Calculated properties

* tetragonal SnCrO5 (I4mm, #107), P = 1.5 GPa: PBE (remark: doubtful) volume 17 Å³ per atom
* trigonal WMo3Se4Te4 (P3m1, #156): PBE+D3(BJ) volume 22 Å³ per atom
* tetragonal ThTc2Si2 (I4/mmm, #139): PBEsol volume 17 Å³ per atom
* tetragonal NaLaTi2O6 (I-42m, #121), P = 4 GPa: PBEsol volume 11 Å³ per atom